Simulation summary

At the GGA-PBE level, La6ZnInC2 (space group P4/mmm) (remark: doubtful: it includes the strain energy of another functional's geometry) shows an E_f of -0.22 eV atom⁻¹.

At the r2SCAN+D3(BJ) level, ordered In₀.₅Al₀.₅P (space group Pmc2₁) (remark: doubtful: it includes the strain energy of another functional's geometry) shows an E_f of -0.53 eV atom⁻¹.

According to AM05, Pt₂NiAg₂Cu₇ (space group Pmm2) (remark: doubtful: it includes the strain energy of another functional's geometry) has an E_f of -0.01 eV atom⁻¹.

According to PBE+U, Gd₆Pt₁₃Al₄ (space group Im3̄m) has an E_f of -1.15 eV atom⁻¹.

Experiment gives NbN (hexagonal) a formation enthalpy of -1.21 eV/atom (298 K). At the r2SCAN meta-GGA level, delta′-NbN (space group P63/mmc) shows an E_f of -1.13 eV atom⁻¹.

At the SevenNet-0 (machine-learned potential) level, Rb2CdSeSO6 (space group R-3m) shows an E_f of -1.43 eV atom⁻¹.

At the DFT-LDA level, Mo₂CrN₃ (space group Cmc2₁) (remark: doubtful: it includes the strain energy of another functional's geometry) shows an E_f of -1.05 eV atom⁻¹.

In experiments on SiC (P63mc), the formation enthalpy is -65.2 kJ/mol (6H, 298 K). At the DFT-LDA level, 6H-SiC (space group P63mc) (started as P63mc) shows an E_f of -0.27 eV atom⁻¹.